Simulation summary

Compound & Space group & System & Method & Remark & Result \\
\hline
ferroelectric orthorhombic (Pca2_1) Hf0.5Zr0.5O2(111) sandwiched between short-circuited Pt(111) electrodes & - & single-domain ordered-alloy film of 8 cation layers, abrupt interfaces, fcc-Pt coherently strained to the film, cubic fluorite as the polarization reference & TASK on r2SCAN+rVV10 geometries & the same calculation in HSE06 missed its lab check; an electrode reconstructed & electron barrier (interface that the polarization points away from) 2.89 eV; electron barrier (interface that the polarization points toward) 2.85 eV; hole barrier (interface that the polarization points away from) 2.42 eV; hole barrier (interface that the polarization points toward) 2.47 eV \\
outward O diffusion at TiSi(210) (Si/Ti termination) & - & axes b < c < a, the most weakly bound atom of an adsorbed layer of 10.3 O atoms/nm² (10 per cell), with the others left on the surface, from its most stable site up to 2.15 Å deep to that on the surface & rev-vdW-DF2 + harmonic transition-state theory & not checked against measurements & log10 of the rate constant in s⁻¹ (200 °C) 3.0; log10 of the rate constant in s⁻¹ (300 °C) 4.8; log10 of the rate constant in s⁻¹ (400 °C) 6.1 \\
amorphous HfO2/amorphous SiO2 heterostructure & - & O atom (bonded to 3 Hf at 1.99 to 2.14 Å; 2.2 Å from the defect's centre; 5.0 Å into the amorphous HfO2 from the other interface) at interstitial H (charge -1; 5.2 Å into the amorphous HfO2 from the interface) in a stack & r2SCAN ΔSCF on HSE06 geometries & atoms' shifts narrowly missed their lab check; one small model of the interface; includes a wider rearrangement of the stack & core-level O 1s binding-energy shift (relative to the same atom without the defect) -0.19 eV \\
parallel-aligned GaS homobilayer halfway along the AbbA BccB to AbbA CaaC switching pathway & - & under a normal load of 2 GPa, stacking sequence read from the bottom, uppercase = anion & rev-vdW-DF2 & not checked against measurements & energy (enthalpy) relative to AbbA BccB stacking 28.63 meV per unit cell; interlayer spacing between the facing atomic planes 2.961 Å \\
amorphous oxide with a metal composition of In:Ga:Zn = 5:1:3 & - & O atom (of those within 4 Å) whose 1s level changes most at interstitial H (charge -1) & LAK on r2SCAN geometries & such values missed their lab check; a learned potential made the glass; some sites include a lasting rearrangement of the glass; most sites probably have a lower form & size of the quadrupole coupling C_Q of ¹⁷O (mean over the 3 sites where it's bonded to 3 In and 1 Zn) 2.05 MHz; size of the quadrupole coupling C_Q of ¹⁷O (mean over the 3 sites where it's bonded to 1 In, 1 Ga and 2 Zn) 2.25 MHz \\
AlSb (aluminum antimonide) & F-43m, #216 & O_i center, charge-neutral & DFT (PBEsol) & from a small supercell, whose images affect the defect strongly & distance from O to Al (the nearest Al) 1.71 Å; distance from O to Sb (the nearest Sb) 1.96 Å; distance from O to Sb (the 2nd nearest Sb) 3.16 Å; distance from O to Al (the 2nd to 3rd nearest Al) 3.35 Å \\
surface-bound PH3 on aluminum-terminated Ni2Al3(10-11) & - & - & RPBE//rev-vdW-DF2 & the same calculation in rev-vdW-DF2 missed its lab check & adsorption energy (negative if bound) -0.36 eV \\
amorphous InGaZnO4 of low density (5.53 g/cm³) & - & O atom (neighbours Ga at 1.83 Å (which has 4 O), Zn at 1.98 Å (4 O), In at 2.16 Å (5 O), Zn at 2.49 Å (5 O)), defect-free, quenched sample 6, 1 eV broadening, energy scale calibrated to ZnO's measured peak & r2SCAN with half a core hole & such values missed their lab check; a learned potential made the glass & onset of the O K-edge absorption (where the cross-section reaches 0.25 Mb) 532.08 eV; centroid of the O K-edge absorption (over 528 to 548 eV) 538.77 eV; peak energy of the O K-edge absorption (1st of 2 peaks) 535.4 eV; peak energy of the O K-edge absorption (2nd of 2 peaks) 537.7 eV \\
bare Au(111) & - & ordered monolayer of the carboxylic acid C7H5F9O2 (R-COOH → RCOO* + ½ H2, R = 1H,1H,2H,2H-perfluorohexyl), 3.43 molecules per nm², 1 per cell & BEEF-vdW on rev-vdW-DF2 geometries & this kind of calculation missed its lab check; such changes were mostly too negative; without the herringbone reconstruction & change in work function on coating 1.25 eV \\
Si-doped MgZnO2 (Pmc2₁), 6.25% Si_Mg, 1.3×10²¹ cm⁻³ & - & ordered-alloy model without spin-orbit coupling, periodic arrangement of neutral dopant atoms, undoped bulk r2SCAN cell dimensions & r2SCAN meta-GGA & the same calculation in HSE06 missed its lab check & Fermi level above the valence band edge 4.048 eV; rise of the absorption edge 1.415 eV; optical effective mass of the electrons 0.614 m_e; unscreened plasma energy 2.44 eV \\
rutile GeO2 & P42/mnm & vanadium (V, which isn't a vacancy) on Ge's site, charge -1, spin 1, about D2h symmetry, nucleus: O with 2 Ge at 1.84 Å and 1 V at 1.97 Å, 1.97 Å from the atom with the most spin, mean of 2 alike & r2SCAN on HSE06 geometries & in a test radical the isotropic part was over 25% off the all-electron value & isotropic ¹⁷O hyperfine coupling a 3.44 MHz; axial ¹⁷O hyperfine coupling b (A∥ = a + 2b) 0.91 MHz \\
hydroxylated (0001) surface of α-Al2O3 with a bridging OH density of 15.3 nm⁻² & - & C atom (in a molecule with no bond to the surface; bonded to 3 H and Si; one of 3 alike) of intact adsorbed SiMe3(NMe2), adsorbed at a surface density of 0.73 × 10¹⁴ per cm² & PBEsol ΔSCF on r2SCAN+rVV10 geometries & its lab check passed, but had no case like this & core-level C 1s binding energy (from the vacuum level of the adsorbate-free surface, calibrated to one measured line) 288.89 eV \\
amorphous InZnO_x (In/Zn = 1/5) & - & Zn atom (bonded to 4 O; 3.72 Å from the defect) at an O vacancy (charge 0; the missing O was bonded to 1 In and 3 Zn; nearest metals Zn at 1.3 Å, Zn at 1.5 Å, Zn at 2.1 Å, In at 2.6 Å and In at 3.4 Å) & LAK on r2SCAN geometries & such values missed their lab check; a learned potential made the glass; includes a lasting rearrangement of the glass & quadrupole coupling C_Q of ⁶⁷Zn 20.4 MHz \\
4H-silicon carbide & P63mc, #186 & Au_Si center, 4H polytype, charge -1, spin 1, on the hexagonal site of Si, about Cs symmetry, nucleus: Si with 4 C at 1.82 to 1.89 Å, 3.16 Å from the atom with the most spin & r2SCAN on HSE06 geometries & the ground state is unsure & net spin on the atom (in its Voronoi cell) 0.001 electrons \\
fragmentation of adsorbed SiH2I2 into adsorbed SiH2I and one iodine adatom on the Si-terminated (111) face of C54 TiSi2 precovered with chlorine at an areal density of 10.3 atoms/nm² & - & cell cross-section 1.36 nm^2 & RPBE//rev-vdW-DF2 & the layer has a lower arrangement that the search missed; the barrier may be too high, as the path starts above the reactants' lowest state; the surface itself rearranges; counts from the reactant's rearranged layer; the top may be too high, as its layer is in a higher form than the reactant's; may include a further rebuilding of the surface; no saddle was found on the path & energy of the proposed path's top relative to the gas-phase reactant 3.39 eV \\
HfZrO4 (HZO) & Pc, #7 & Ga_Hf-v_O complex, polar orthorhombic phase, Hf and Zr in alternate (001) planes, charge 0, spin 1/2, on the O site with 2 Hf and 1 Zr at a mean 2.11 Å, about C1 symmetry, nucleus: Ga with 5 O at 1.99 to 2.27 Å, part of the defect and with the most spin & HSE06 hybrid DFT & this charge is never the stable one; the isotropic part lacks core polarization & isotropic ⁶⁹Ga hyperfine coupling a 3329 MHz; axial ⁶⁹Ga hyperfine coupling b (A∥ = a + 2b) 48.1 MHz \\
amorphous SiO2 with 4.1 OH per nm² & - & band of the Si-O stretch of OH bonded to Si (mixed with the motion of the slab's own bonds; the lower in wavenumber of 2 such; 2 modes per cell) at the reacting site before the step O-H* + O-HfBr3* → (O)2HfBr2* + HBr (earlier: HfBr4 binds at O-H and loses Br as HBr), 1.5 nm² cell & DFT (PBEsol) & not checked against measurements; one small patch, and a learned potential made the glass & infrared intensity (per cell, field normal to the surface) 50 km/mol \\
Al3Ru2 & I4/mmm, #139 & free-standing (110) slab, 0.87 nm thick,, 4-layer slab & r2SCAN meta-GGA & this method missed its lab check on elements' work functions & work function 4.61 eV \\
clean Co(0001) surface & - & Si atom (in SiH; bonded to H, and to 3 Co of the surface) of the adsorbed product of the step SiH3* → SiH2* + H* (earlier: SiH4 dissociates at its bond to H), adsorbed at a surface density of 1.19 × 10¹⁴ per cm² & RPBE ΔSCF on r2SCAN+rVV10 geometries & not checked against measurements; the product may have lower forms & core-level Si 2p3/2 binding-energy shift (relative to Si bonded to 4 H in gaseous SiH4, after adding the adsorbate-free surface's work function) -2.96 eV \\
reaction Al(dmap)Cl* → Al(dmap)* + Cl* on Al-terminated NiAl(100) & - & dmap: 1-dimethylamino-2-propoxide & harmonic transition-state theory on r2SCAN+rVV10//rev-vdW-DF2 & the same calculation in rev-vdW-DF2 missed its lab check on barriers & log10 of the forward rate constant in s⁻¹ (200 °C) 11.3; log10 of the forward rate constant in s⁻¹ (300 °C) 11.5; log10 of the forward rate constant in s⁻¹ (400 °C) 11.7; log10 of the backward rate constant in s⁻¹ (300 °C, per site at unit coverages) 9.4 \\
CH3/Si(111) at full coverage, one CH3 per surface Si atom & - & one impact of a neutral 25 eV Ar atom, incident along the normal, on a line that passes 1.03 Å from H 2.3 Å above the top and 1.30 Å from H 2.3 Å above the top, slab at 0 K & r2SCAN molecular dynamics & one trajectory, not a mean & greatest recoil energy of any of the slab's H atoms 1.13 eV \\
amorphous GaZnO_x (Ga/Zn = 1/5) & - & O atom (bonded to 1 Ga and 3 Zn at 1.85 to 2.22 Å), defect-free quenched configuration #3 & HSE06 on r2SCAN geometries & such values missed their lab check; a learned potential made the glass & quadrupole coupling C_Q of ¹⁷O 2.80 MHz \\
RuF5* dissociation to RuF4* + F* on F/Ru(0001) with an initial coverage of 11.8 F atoms/nm² & - & cell cross-section 1.02 nm^2 & harmonic transition-state theory on optB88-vdW//rev-vdW-DF2 & the same calculation in rev-vdW-DF2 missed its lab check on clean surfaces' barriers; an adsorbed state may be short-lived; the barrier may be too high, as the path starts above the reactants' lowest state; may be too fast, as any rise to the separated fragments isn't counted & log10 of the forward rate constant in s⁻¹ (200 °C) 5.6; log10 of the forward rate constant in s⁻¹ (300 °C) 7.1; log10 of the forward rate constant in s⁻¹ (400 °C) 8.2 \\
InP (indium phosphide) & F-43m, #216 & knocked-on phosphorus atom, E_PKA = 10.9 eV, single run, coordination 4 In, 144-atom box, 0 K, recoil angle ≈3° to [100] and 52° to a PKA-to-neighbor bond vector, impact parameter b = 1.9 Å for In 4.5 Å ahead & r2SCAN meta-GGA & not checked against measurements & energy stored in the relaxed damage 5.86 eV \\